scandium zirconium silicide (ScZrSi) [#129], neutral O$_\text{i}$ defect, supercell of 24 atoms by HSE06 => density of states within about 0.4 eV of the Fermi energy 0.463 states/eV per atom
Ag-Cu compound Ag$_7$Cu$_2$ [#2], (010)-oriented surface, 9.6 Å thin film by HSE06 => calculated bandgap 0.00 eV